First-principles data

## rearranged amorphous Al₂O₃ with OH, then modified by adding 3.6 HCl per nm², recoil ejection of AlCl(OH2) from the surface, center-of-mass impulse on AlCl(OH₂) along the outward normal, with its Al atom 1.47 Å below the highest atom and 3 Al-O bonds to the substrate, cell area 1.11 nm², T = 0 K
r²SCAN results
remark: not checked against measurements; a learned potential made the glass
energy to remove a neutral AlCl(OH$_{2}$) fragment to infinity without any relaxation: 12.11 eV

## gaseous furan
G0W0@ωB97X-D3(BJ)//ωB97X-D3(BJ) results
remark: not checked against measurements
negative of the energy of occupied level 11 relative to vacuum, counted from the highest, degenerate levels grouped: 23.9 eV
negative of the energy of occupied level 12 relative to vacuum, counted from the highest, degenerate levels grouped: 25.2 eV
negative of the energy of occupied level 13 relative to vacuum, counted from the highest, degenerate levels grouped: 33.8 eV

## the reaction Al(CH3)2Cl* → Al(CH3)2* + Cl* on Al/Sc-terminated Al3Sc(111) precovered with 16.4 Al per nm², 1.16 nm² cell
RPBE//rev-vdW-DF2 results
remark: the surface itself rearranges; an adsorbed state may be short-lived
E$_{a}$ from the adsorbed reactant: 0.54 eV

## ZnTe, Al$_{Zn}$–Al$_{Zn}$ complex, charge 0, Cs symmetry, atom: the other of the defect's two Al, with 1 Al and 3 Te as neighbours
r²SCAN results
largest wavenumber from the one-atom partial Hessian (rest of the lattice frozen): 320 cm⁻¹
Einstein-oscillator wavenumber ν̃_E for one atom vibrating along its second-stiffest axis in an otherwise rigid lattice: 281 cm⁻¹
lowest vibrational wavenumber from the single-atom partial Hessian (all other atoms frozen): 173 cm⁻¹